Calculated properties

Na2N2F (C2/m) | PET-MAD-S 1.6 (machine-learned potential) | E_f -1.2 eV atom⁻¹
Cs2HfO3 (P21/c, No. 14) | PBEsol | E_f -2.4 eV atom⁻¹
Ba3In2O5Se (P4/mmm) | SevenNet-0 (machine-learned potential) | E_f -2.1 eV atom⁻¹
PtCo5Al6 (Cmmm, No. 65) | SevenNet-l3i5 (machine-learned potential) | E_f -0.7 eV atom⁻¹